Calculated properties

We ran the RPA on formation and cohesion (on r²SCAN's orbitals) on SrBC2 (No. 14) and found that its formation energy by the RPA is -0.31 eV per atom and its cohesive energy by the RPA is 5.64 eV per atom.
When LaPdGe (No. 62) is calculated with the RPA on formation and cohesion (on r²SCAN's orbitals), the formation energy by the RPA is -0.91 eV per atom.